| Crystal | Symmetry | Case | Functional | Remark | Vacuum work function [eV] | measured |
|---|---|---|---|---|---|---|
| Hf1 Se4 Sn1 | P2/m, #10 | 2D sheet, 1-layer slab | RPBE | - | 5.68 | - |
| Al4 Cu5 Ir1 | C2/m, #12 | (010) surface, 8.0 Å thick film | DFT (r2SCAN) | - | 4.75 | - |
| Co2 Pt3 Rh1 | P4/mmm, #123 | (101) surface, 7.9 Å thick film | DFT-PBE | - | 4.92 | - |
| Pt1 Si2 Ti1 | Pmn21, #31 | (100) surface, 4.0 Å thick film | DFT-PBE | - | 4.62 | - |
| Sc2 Y1 | R-3m, #166 | (11-20) surface, 5.0 Å thick film | DFT-PBEsol | - | 3.01 | - |
| Pt1 Ru2 | Immm, #71 | (001) surface, 16.3 Å thick film | DFT-PBEsol | - | 4.44 | - |
| Co1 Ni2 Si6 | Immm, #71 | (100) surface, 3.8 Å thick film | DFT (r2SCAN) | - | 4.72 | - |
| Cu2Sb-type MnAlGe | P4/nmm | (100) surface, 3.9 Å film | vdW-DF2 | - | 4.31 | - |
| Ag2 Pt3 | C2/m, #12 | (001) surface, 9.0 Å thick film | DFT (r2SCAN) | - | 4.36 | - |
| Mo1 Nb1 Se4 | Cm, #8 | 2D sheet, 2 monolayers | DFT (LDA) | - | 5.80 | - |
| Al1 Ir2 Si2 | P-3m1, #164 | (10-10) surface, 10.7 Å thick film | DFT-PBE | - | 4.87 | - |
| C1 N1 Ta1 Ti1 | R3m, #160 | (11-20) surface, 4.6 Å thick film | DFT-PBE | - | 3.88 | - |
| RuNiSi4 | P4/mmm | (101) surface, 12.7 Å film | DFT (r2SCAN) | - | 5.15 | - |
| Cu3 Sn1 | P63/mmc, #194 | (0001) surface, 4.3 Å thick film | DFT-PBEsol | - | 4.49 | - |
| ordered NbS1.5Te0.5 | Pmn21, #31 | 2D sheet, 1-layer slab | DFT-PBEsol | doubtful | 5.82 | - |
| C1 Ge3 Si3 Sn1 | Cm, #8 | (010) surface, 5.8 Å thick film | DFT-PBEsol | - | 4.82 | - |
| Ag1 In1 Li2 | F-43m, #216 | (110) surface, 6.9 Å thick film | DFT-PBEsol | - | 3.82 | - |
| Hf1 S2 Se2 Sn1 | P2/m, #10 | 2D sheet, 1-layer slab | rev-vdW-DF2 | doubtful | 6.32 | - |
| Ag2 Mg1 | C2/m, #12 | (110) surface, 11.9 Å thick film | DFT (LDA) | - | 4.09 | - |
| MnFePBr | Pmm2 | sheet, 2 layers | rVV10 | doubtful | 5.26 | - |
| Ga1 Te1 | - | neutral Ga monovacancy in a sheet, biaxial strain ε∥ = +2.4%, cell size 36 atoms | DFT (LDA) | doubtful | 5.41 | - |
| Al1 Cu1 Ni1 | Imm2, #44 | (100) surface, 5.5 Å thick film | DFT-PBE | - | 4.33 | - |
| C2 Nb1 Si1 | P63mc, #186 | (10-10) surface, 11.0 Å thick film | DFT (LDA) | - | 4.01 | - |
| Rh | Fm-3m, #225 | (111) surface, 10.9 Å thick film | DFT-PBEsol | - | 5.29 | work function 5.2 eV (single crystal, (111) face) |
| Ag3Sn | - | (100) film, about 7 Å thick | r2SCAN+SOC | - | 4.39 | - |
| VWCN | R3m | (11-20) surface, 4.6 Å film | DFT-PBE | - | 4.55 | - |
| Co1 Ge2 Mo1 | P21, #4 | (100) surface, 4.8 Å thick film | DFT-PBEsol | - | 4.78 | - |
| Ag1 Cu1 In4 | I422, #97 | (100) surface, 13.7 Å thick film | DFT (r2SCAN) | - | 4.07 | - |
| C1 Mo1 N2 Nb3 | I4mm, #107 | (100) surface, 8.7 Å thick film | DFT-PBEsol | - | 3.52 | - |
| Zr3MoN4 | P-6m2 | (11-20) surface, 4.7 Å film | DFT-PBE | - | 3.61 | - |
| Ta2NbIr | Fm-3m | (110) surface, 9.0 Å film | DFT (LDA) | - | 4.88 | - |
| Ag1 W2 | P-3m1, #164 | (11-20) surface, 9.3 Å thick film | DFT (r2SCAN) | - | 4.93 | - |